Crystal; Symmetry; Case; Functional; Remark; Average electron effective mass [m0]; expt.
YAl3B2N6; Cm; -; rev-vdW-DF2; doubtful; 1.27; -
α-silicon nitride; -; +1.6% axial strain in the [0001] direction; GFN1-xTB (tight binding); -; 0.96; Si3N4 (amorphous): electron mass 0.5 m_e (film, approximate value)
GaAlN2; P3m1; -1.6% biaxial strain in the (0001) plane; r2SCAN; -; 0.28; -
Bi4S3Te3; -; isolated sheet; PBE; -; 0.12; -
YScGaN3; P3m1; -; PBE; -; 0.37; -
hexagonal AlGa3B4N4P4; P-6m2, #187; under biaxial strain of +1% in the (0001) plane; optB88-vdW; -; 0.12; -
Au2ZnO4; I41/amd; -; PBEsol; -; 0.70; -
As4Se4BrClI2; -; isolated sheet, +1.5% uniaxial strain along the shortest lattice vector; PBE; doubtful: the k-points may have missed a band edge, or a crossing of bands; 0.40; -
Ga4TeSeS2; -; isolated sheet; LDA; -; 0.19; -
orthorhombic Cd4SeTe3; Pmm2, #25; -; r2SCAN; -; 0.09; -
brownmillerite Sr2In2O5; -; +1.6% axial strain in the [100] direction; PBEsol; -; 0.29; -
rhombohedral Y2ScInN4; R3m, #160; under biaxial strain of +2.4% in the (11-20) plane; WC; -; 0.34; -
PbSnO3; Pm-3m; on the lattice of PbTiO3; PW91; -; 0.31; -
h-BN; P63/mmc; -1.2% biaxial strain in the (0001) plane; non-SCC DFTB+LJ (tight binding); -; 0.55; -
trigonal Cs2CuAlCl6; P-3m1, #164; -; PBEsol; -; 0.46; -
trigonal TiGeSi2O8; P3m1, #156; -; r2SCAN; doubtful; 4.88; -
monoclinic indium metaphosphate; Cc, #9; under biaxial strain of +1.6% in the (001) plane; PBE+D3(BJ); -; 0.64; -
monoclinic NaLaScNbO6; C2/m, #12; +1% axial strain in the [100] direction; r2SCAN; doubtful; 0.89; -
GeSi3O8; Cmmm; +1.6% biaxial strain in the (001) plane, other dimensions held; LDA; -; 0.45; -
tetragonal InScAl2O6; I-42m, #121; -; PBEsol; -; 0.52; -
HfTiO4; I41md; at 15 GPa; PBE; -; 1.87; -
Mg2GeSiN4; Pc; -; PBE; -; 0.30; -
In2GaAlSe6; Cm; -; PBEsol; -; 0.23; -
scheelite-type NaO4I; I41/a, #88; under biaxial strain of +3% in the (001) plane, other dimensions fixed; optB88-vdW; -; 0.55; -